formula, system, functional, remark, result
gaseous SiCl3(SH), name: trichloro(sulfanyl)silane, binary-encounter-Bethe (BEB) theory on G0W0 levels//ωB97X-D3(BJ), not checked against measurements, total electron-impact ionization cross section at 100 eV 15.8 Å²; total electron-impact ionization cross section at 200 eV 12.0 Å²; total electron-impact ionization cross section at 500 eV 6.78 Å²; total electron-impact ionization cross section at 1000 eV 4.04 Å²
Cl/Si0.5Ge0.5(100)-(2×1) at a coverage of one Cl on each dimer atom, "etch step (*Ge)(*Si)(*SiCl)GeCl + Cl2(g) → (*Ge)(*Si)GeCl2 + *SiCl2 (Cl2 breaking the Ge-Si dimer bond), initial Ge coordination: Cl 2.16, Si 2.41, Si 2.47, Ge 2.44 Å, 2.47 Å bond broken, cell area 1.22 nm²", r2SCAN+rVV10, "a state is metallic, and so sensitive to the k-mesh; one random arrangement of the alloy", Ge-Cl distance at the transition state (a bond that the reaction forms) 3.51 Å; Si-Cl distance at the transition state (a bond that the reaction forms) 2.53 Å; Cl-Cl distance at the transition state (a bond that the reaction breaks) 2.35 Å; Ge-Si distance at the transition state (a bond that the reaction breaks) 2.57 Å; lower bound on the transition state's imaginary frequency 215 cm-1